First-principles data

At the DFT (r2SCAN) level, an excess boron atom in a-Ta4N5 (in one cell, at the most stable site, with nearby atoms N 1.46, Ta 2.15, Ta 2.22, Ta 2.29, Ta 2.30 Å away) (remark: a learned potential made the glass) shows a frequency of the lowest of three localized B vibrations with the host held fixed of 495 1/cm, a median of the three boron vibration frequencies in the frozen-host approximation of 653 1/cm and a highest of the three local vibrational mode (LVM) frequencies of B in the frozen host of 968 1/cm.